Computed values

Calculations on Mg2Ir2Ge (P4/mbm, No. 127) with r2SCAN yield a colour CIELAB (L*) of 79, a colour CIELAB (a*) of -5, a colour CIELAB (b*) of 9 and a colour CIELAB (C*) of 11. With r2SCAN, we obtain for La2Mg3Ag (Pmm2, No. 25) a colour CIELAB (L*) of 86, a colour CIELAB (a*) of -2, a colour CIELAB (b*) of 8 and a colour CIELAB (C*) of 9. Calculations on Ba2CaSn2 (C2/m) with r2SCAN yield a colour CIELAB (L*) of 75, a colour CIELAB (a*) of -1, a colour CIELAB (b*) of 1 and a colour CIELAB (C*) of 1. Calculations on Cr5Ir (P4/mmm, No. 123) with r2SCAN yield a colour CIELAB (L*) of 80, a colour CIELAB (a*) of -1, a colour CIELAB (b*) of 1 and a colour CIELAB (C*) of 1.